{"formula": "orthorhombic Ag3SF2", "sg": "Immm", "xc": "r²SCAN", "D(E) averaged from about 0.2 eV below to about 0.2 eV above EF [states/eV per atom]": 0.296}